First-principles data

HSE06-D3(BJ)//r²SCAN+rVV10 predicts that the reaction SiH2(NEt2)2 → SiH2(NEt2)* + NEt2* (dissociative adsorption) on fully dehydroxylated α-quartz SiO2(0001) surface terminated by siloxane bridges (periodic cell with a 1.44 nm² cross section) (remark: not checked against measurements) has a reactant adsorption energy (negative if bound) of -0.71 eV.
r²SCAN+rVV10 gives the reaction Si-H* + AlMe3 → Si-Me* + AlHMe2 (ligand's swap with surface hydrogen) on H-saturated Si(100)-2×1 (two H per dimer, one on each Si) (periodic cell with a 1.18 nm² cross section) (remark: not checked against measurements) a reactant adsorption energy (negative if bound) of -0.50 eV, an overall reaction energy ΔE (isolated reactants → isolated products) of 0.07 eV, a reaction energy ΔE at the best site sampled, with reactants and products at infinite separation of 0.01 eV, an energy of the adsorbed products relative to the separated reactants, prior to desorption of -0.49 eV and an energy of desorption of the volatile reaction product of 0.56 eV.